We ran r2SCAN+rVV10 on Er on Bi's site in rhombohedral Bi2Se3 (R-3m) and found that its distance from the Er atom to its nearest neighbour, Se (charge 0) is 2.83 Å and its displacement of the Er atom from the lattice site (charge 0) is 0.14 Å.